Calculated properties

Task: estimate the r2SCAN result for HfZrTi<sub>2</sub>Ir<sub>2</sub> [Pmma] (2/2 superlattice).
Answer: average distance from Hf to its 16 nearest neighbors 3.128 Å